Calculated properties

Q: What does optB86b-vdW give for V2Al3 (C2/m)?
A: The ΔE_f is -0.23 eV per atom.

Task: estimate the PET-OMat-S (machine-learned potential) result for Mn5Ge (manganese germanide) (P-3m1).
Answer: ΔE_f -0.05 eV per atom

Q: What does HSE06 hybrid DFT give for NbWTe4 (niobium tungsten telluride) (Cm) (remark: doubtful: it includes the strain energy of another functional's geometry)?
A: The ΔE_f is -0.33 eV per atom.

Q: What does HSE06 hybrid DFT give for MgZnCd2Te4 (magnesium zinc cadmium telluride) (Pm)?
A: The ΔE_f is -0.69 eV per atom.

Task: estimate the DFT (PBEsol) result for the Mn-Fe-Co-Sn compound MnFeCoSn (Pmmm).
Answer: ΔE_f 0.06 eV per atom

Task: estimate the r2SCAN-L result for Cu2InBS4 (I-4).
Answer: ΔE_f -0.50 eV per atom

Task: estimate the DFT-LDA result for SrZn2SiAs (I4mm).
Answer: ΔE_f -0.41 eV per atom

Q: What does optB86b-vdW give for Sn2Pb9Si (tin lead silicide) (P3m1) (remark: doubtful: it includes the strain energy of another functional's geometry)?
A: The ΔE_f is 0.34 eV per atom.

Task: estimate the rSCAN result for the La-Rh-Pd compound La2RhPd (P4/mmm) (remark: doubtful: it includes the strain energy of another functional's geometry).
Answer: ΔE_f -0.75 eV per atom

Task: estimate the SevenNet-0 (machine-learned potential) result for Ga4Al2AsSb5 (P3m1).
Answer: ΔE_f -0.18 eV per atom

Task: estimate the MS1 result for KLiCdS2 (P3m1).
Answer: ΔE_f -1.12 eV per atom

Task: estimate the PET-OMat-S (machine-learned potential) result for Ta2Nb2AsP3 (Pmm2).
Answer: ΔE_f -0.86 eV per atom

Task: estimate the r2SCAN+rVV10 result for Fe3PbSi2 (iron lead silicide) (P-6m2).
Answer: ΔE_f 0.17 eV per atom

Q: What does OFR2 give for In2GaAlP3Sb (Cm)?
A: The ΔE_f is -0.31 eV per atom.

Q: What does vdW-DF-cx give for Sn2GeSi7 (Imm2) (remark: doubtful: it includes the strain energy of another functional's geometry)?
A: The ΔE_f is 0.09 eV per atom.

Task: estimate the HSE06 hybrid DFT result for K2Al2Po3Te (Fmm2).
Answer: ΔE_f -0.77 eV per atom